First-principles data

formula	symmetry	case	theory	result
Au3Cu2	Fmmm	-	r2SCAN	density of states within about 0.4 eV of the Fermi energy 0.275 states/eV per atom
Sn2PbCdS4	P4/mmm	-	PBEsol	density of states within about 0.4 eV of the Fermi energy 0.146 states/eV per atom
La2Cl5At	Pm	Va_La^× (next to 1 At and 8 Cl), periodic cell with 32 atoms	r2SCAN	maximum spin magnetic moment on a single atom 0.893 Bohr magnetons
α-Sn	Fd-3m	Re substituting for Sn, 1 in 32	HSE06	energy of substitution 4.13 eV